DFT results

Ti$_{2}$TlC MAX phase was studied in phonons alone in r2SCAN, at 300 K, where its mean free path of electrons at 300 K in r2SCAN equals 18.7 nm. SrGaSn (P63mc) was studied in phonons alone in r2SCAN, at 300 K, where its mean free path of electrons at 300 K in r2SCAN equals 6.6 nm. Within phonons alone in r2SCAN, at 300 K, ThIrSn (P$\bar{6}$2m) is found to have a mean free path of electrons at 300 K in r2SCAN of 11.8 nm. Th$_{3}$AlSi$_{3}$H$_{2}$ (P$\bar{6}$2m) was studied in phonons alone in r2SCAN, at 300 K, where its mean free path of electrons at 300 K in r2SCAN equals 3.6 nm. Within phonons alone in r2SCAN, at 300 K, Th$_{3}$Ge$_{2}$ (P4/mbm) is found to have a mean free path of electrons at 300 K in r2SCAN of 3.7 nm. ScZrCd (I4mm) was studied in phonons alone in r2SCAN, at 300 K, where its mean free path of electrons at 300 K in r2SCAN equals 7.2 nm. Within phonons alone in r2SCAN, at 300 K, ScSiH (Cmcm) is found to have a mean free path of electrons at 300 K in r2SCAN of 13.8 nm. Within phonons alone in r2SCAN, at 300 K, NaNiSb2 (P-3m1) is found to have a mean free path of electrons at 300 K in r2SCAN of 12.6 nm. Within phonons alone in r2SCAN, at 300 K, C49 zirconium disilicide is found to have a mean free path of electrons at 300 K in r2SCAN of 15.0 nm. Within phonons alone in r2SCAN, at 300 K, MgPt$_{4}$AlSi (P4/mmm) is found to have a mean free path of electrons at 300 K in r2SCAN of 29.7 nm. LiCa$_{2}$RhN$_{2}$ (Pmmm) was studied in phonons alone in r2SCAN, at 300 K, where its mean free path of electrons at 300 K in r2SCAN equals 29.1 nm. Within phonons alone in r2SCAN, at 300 K, MgIrSb (F-43m) is found to have a mean free path of electrons at 300 K in r2SCAN of 6.9 nm. Within phonons alone in r2SCAN, at 300 K, BaCd2Ge2 (I4/mmm) is found to have a mean free path of electrons at 300 K in r2SCAN of 8.6 nm. Within phonons alone in r2SCAN, at 300 K, LiPdCdIn (F$\bar{4}$3m) is found to have a mean free path of electrons at 300 K in r2SCAN of 16.5 nm. CrB-type ZrAl (Cmcm) was studied in phonons alone in r2SCAN, at 300 K, where its mean free path of electrons at 300 K in r2SCAN equals 4.9 nm. CaAg$_{5}$P (I4/mmm) was studied in phonons alone in r2SCAN, at 300 K, where its mean free path of electrons at 300 K in r2SCAN equals 13.8 nm. Within phonons alone in r2SCAN, at 300 K, PtAuSn$_{2}$ (P$\bar{3}$m1) is found to have a mean free path of electrons at 300 K in r2SCAN of 7.1 nm. Sc$_{5}$S$_{6}$ (C2/m) was studied in phonons alone in r2SCAN, at 300 K, where its mean free path of electrons at 300 K in r2SCAN equals 5.5 nm. Within phonons alone in r2SCAN, at 300 K, CaRhH$_{2}$ (P4/mmm) is found to have a mean free path of electrons at 300 K in r2SCAN of 39.1 nm. Within phonons alone in r2SCAN, at 300 K, Ti6BeTe2 (P-62m) is found to have a mean free path of electrons at 300 K in r2SCAN of 3.4 nm. Within phonons alone in r2SCAN, at 300 K, ScPdAu$_{3}$ (Cm) is found to have a mean free path of electrons at 300 K in r2SCAN of 10.7 nm. Within phonons alone in r2SCAN, at 300 K, Zr$_{6}$PdBi$_{2}$ (P$\bar{6}$2m) is found to have a mean free path of electrons at 300 K in r2SCAN of 3.9 nm. LiNiH$_{2}$ (P4/mmm) was studied in phonons alone in r2SCAN, at 300 K, where its mean free path of electrons at 300 K in r2SCAN equals 23.0 nm. Within phonons alone in r2SCAN, at 300 K, Zr$_{2}$Zn$_{3}$Ga$_{3}$ (Fmmm) is found to have a mean free path of electrons at 300 K in r2SCAN of 15.8 nm. Within phonons alone in r2SCAN, at 300 K, half-Heusler ZrNiBi is found to have a mean free path of electrons at 300 K in r2SCAN of 2.5 nm. Sc2SnTe (P-6m2) was studied in phonons alone in r2SCAN, at 300 K, where its mean free path of electrons at 300 K in r2SCAN equals 12.9 nm. Ir$_{4}$BeAl$_{3}$ (Im$\bar{3}$m) was studied in phonons alone in r2SCAN, at 300 K, where its mean free path of electrons at 300 K in r2SCAN equals 87.8 nm. L12 Zr$_{3}$Al was studied in phonons alone in r2SCAN, at 300 K, where its mean free path of electrons at 300 K in r2SCAN equals 4.3 nm. CaNiSi$_{3}$ (I4mm) was studied in phonons alone in r2SCAN, at 300 K, where its mean free path of electrons at 300 K in r2SCAN equals 8.9 nm. BaPtSb (P$\bar{6}$m2) was studied in phonons alone in r2SCAN, at 300 K, where its mean free path of electrons at 300 K in r2SCAN equals 4.3 nm. Within phonons alone in r2SCAN, at 300 K, BaCo$_{2}$Al$_{9}$ (P6/mmm) is found to have a mean free path of electrons at 300 K in r2SCAN of 24.7 nm. PtTeSe (P$\bar{3}$m1) was studied in phonons alone in r2SCAN, at 300 K, where its mean free path of electrons at 300 K in r2SCAN equals 7.4 nm.